DFT results

NH2/NH-terminated amorphous Si3N4 (4.3 NH2/nm², 4.3 NH/nm²), reaction [C4H10N]H* + RuO4 → [C4H10N]ORuO2(OH)* at a full inhibitor layer of butylamine (bound by BuNH2 → C4H11N*; 1.7 per nm²), slab cell with a surface area of 1.16 nm² | r2SCAN+rVV10 (remark: one patch of a glass that a learned potential made; the slab has a lower form) | interatomic distance between the reacting hydrogen and oxygen atoms at the transition state: 1.17 Å | interatomic distance between the reacting carbon and oxygen atoms at the transition state: 2.79 Å | interatomic distance between the reacting carbon and hydrogen atoms at the transition state: 1.39 Å
hydroxylated monoclinic ZrO2(-111) with 4.5 bridging OH nm⁻², reaction [C4H10O3P]H* + MoO2Cl2 → [C4H10O3P]MoOCl2(OH)* at a full inhibitor layer of butylphosphonic acid (bound by BuPO3H2 + OH* → PC4H10O3* + H2O; 4.5 per nm²), less one molecule per cell,, slab cell with a surface area of 1.33 nm² | r2SCAN+rVV10 (remark: an unconfirmed saddle; the reference layer relaxed to a lower form) | shorter of the two reacting H-O distances at the TS: 1.12 Å | longer of the two H-O distances involved in the reaction at the transition state: 1.35 Å | interatomic distance between the reacting molybdenum and oxygen atoms at the transition state: 2.28 Å
Cu(111) (clean surface), reaction [C4H9N]H* + RuO4 → [C4H9N]ORuO2(OH)* at a full inhibitor layer of butylamine (bound by BuNH2 → C4H10N* + ½ H2; 6.1 per nm²), slab cell with a surface area of 1.48 nm² | r2SCAN+rVV10 (remark: an unconfirmed saddle) | interatomic distance between the reacting hydrogen and oxygen atoms at the transition state: 1.10 Å | interatomic distance between the reacting carbon and oxygen atoms at the transition state: 2.26 Å | interatomic distance between the reacting carbon and hydrogen atoms at the transition state: 1.49 Å
amorphous Ta2O5 film surface with an areal OH density of 4.7/nm², reaction O-H* + MoO2Cl2 → O-MoOCl2(OH)* at a full inhibitor layer of trimethoxy(propyl)silane (bound by Si(nPr)(OMe)3 + H* → SiC5H13O2* + CH4O; 1.6 per nm²), slab cell with a surface area of 1.27 nm² | r2SCAN+rVV10 (remark: one patch of a glass that a learned potential made; the slab has a lower form) | shorter of the two reacting H-O distances at the TS: 1.15 Å | longer of the two H-O distances involved in the reaction at the transition state: 1.30 Å | interatomic distance between the reacting molybdenum and oxygen atoms at the transition state: 2.12 Å